L1_2-Ir₃Ta (Ta richness = 0.46) was studied in PBE (five facets), where its averaged surface energy equals 2.86 J/m^2, its fractional area of exposed {100} planes equals 15.5 %, its proportion of the predominant facets equals 57.6 % and its work function spread equals 380 meV.